DFT results

| formula | space group | case | theory | mean distance to the nearest neighbour [Å] | distance between the film's outermost nuclei [Å] | shortest distance between two atoms [Å] |
|---|---|---|---|---|---|---|
| MgPbS2 | Pmmn | (010) surface, 11.4 Å film | r²SCAN | 2.613 | 8.824 | 2.571 |